C2H3F + H⁺ + 2e⁻ channel in the electron ionization of gas-phase CH3CHF, parent molecule: 1-fluoroethyl radical | B2GP-PLYP-D3(BJ)//ωB97X-D3(BJ) (remark: not checked against measurements) | 0 K thermochemical threshold energy: 15.11 eV
amorphous gallium zinc oxide with an atomic Ga:Zn ratio of 1:5, Zn atom (neighbours O at 1.94, 1.95, 1.98 and 2.02 Å; nearest metal Zn at 2.90 Å; 4.73 Å from the defect) at an O vacancy holding one H (charge 0; as H on metal; the missing O was bonded to 1 Ga and 3 Zn; nearest metals Ga at 1.6 Å, Zn at 2.0 Å, Zn at 2.1 Å, Zn at 2.8 Å and Ga at 3.2 Å) | r2SCAN (remark: a learned potential made the glass; this form is never the stable one in HSE06) | spin-up minus spin-down s-electron count in the atomic PAW sphere: 0.002 electrons | p spin population ρ_p inside the atom's PAW sphere: 0.002 electrons | d-projected spin population within the atomic PAW sphere: 0.001 electrons
diamond cubic Si in Fd-3m, Ge on Si's site next to interstitial N, charge 0, Cs symmetry, local vibrational mode: the 2nd highest of 3 found about its light atoms | r2SCAN (remark: further local modes may be missing) | Δω_harm (¹⁴N → ¹⁵N at the defect N): -19.1 cm^-1
SiH2I2 adsorbed on Si-terminated CoSi2(111) precovered with 4.0 (Cp) per nm², periodic surface cell of 1.49 square nanometres | optB88-vdW//rev-vdW-DF2 (remark: the same calculation in rev-vdW-DF2 missed its lab check on clean surfaces; the clean surface's cell may differ in width) | adsorption energy relative to that on the clean surface (positive = destabilized): -0.10 eV
HfCl4 adsorption complex on fully NH-terminated TiN(111), the NH sitting in the following N layer positions, molecular adsorption, coverage 1.08 nm⁻² | rev-vdW-DF2 (remark: an idealized termination) | shortest adsorbate–surface Hf–N distance: 2.29 angstrom
low-density a-InGaZnO4 (ρ = 5.24 g/cm³), O atom (neighbours Ga at 1.84 Å (which has 4 O), Ga at 1.96 Å (5 O), In at 2.11 Å (5 O); 2.43 Å from the defect) at an O vacancy (charge +2; the missing O was bonded to 1 In, 1 Ga and 1 Zn; nearest metals In at 2.5 Å, Zn at 2.7 Å, Ga at 2.8 Å, Zn at 3.0 Å and In at 3.1 Å) | LAK ΔSCF on r2SCAN geometries (remark: not checked against measurements; a learned potential made the glass; without the cell's charged background, about 0.2 eV higher per unit of positive charge) | O 1s core-level binding energy shift relative to the O average in the defect-free film: 0.89 eV
beta-Si3N4, Hg on the Si site (Hg_Si), lowest-energy configuration for each charge state | r2SCAN (remark: the supercell may bias an open shell's anisotropy; not checked against measurements) | strain derivative of the defect formation energy, dE_f/dε, for biaxial tension in the (001) plane, q = -1, E_F at the VBM: -356 meV/% | strain derivative of the defect formation energy for uniaxial stress along [100] (tensile strain positive), charge state -1, E_F at the VBM, minimum over defect orientations: -166 meV/% | maximum strain derivative of the defect formation energy over orientations, uniaxial tension along [100], charge state -1, Fermi level at the VBM: -34 meV/%
Ni substituting for one Pt atom at a depth of 1.0 Å in Si-terminated PtSi(011), indices refer to a cell with b < a < c | rev-vdW-DF2 (remark: this method missed its lab check on pure metals) | E_sub (Ni replacing Pt, vs. solid Pt and FM solid Ni): 0.53 eV | energy of segregation from the corresponding site 4.0 Å deep to this site (negative if favorable): 0.22 eV